{"compound": "tetragonal intermetallic Hf2NbAu", "space_group": "#123", "method": "r2SCAN", "interband ε_2 at 3 eV": 13, "interband ε_2 at 5 eV": 11}
{"compound": "tetragonal intermetallic Hf5Ru4Cu", "space_group": "#123", "method": "r2SCAN", "interband ε_2 at 0.5 eV": 35, "interband ε_2 at 0.75 eV": 29, "interband ε_2 at 1 eV": 25, "interband ε_2 at 1.25 eV": 27, "interband ε_2 at 1.5 eV": 24, "interband ε_2 at 2 eV": 21}
{"compound": "hexagonal intermetallic Zr3Pd2CuAl3", "space_group": "#189", "method": "r2SCAN", "interband ε_2 at 3 eV": 13, "interband ε_2 at 5 eV": 12}
{"compound": "orthorhombic NdNiGe2 (neodymium nickel germanide)", "space_group": "#63", "method": "r2SCAN", "interband ε_2 at 0.5 eV": 45, "interband ε_2 at 0.75 eV": 26, "interband ε_2 at 1 eV": 20, "interband ε_2 at 1.25 eV": 20, "interband ε_2 at 1.5 eV": 19, "interband ε_2 at 2 eV": 16}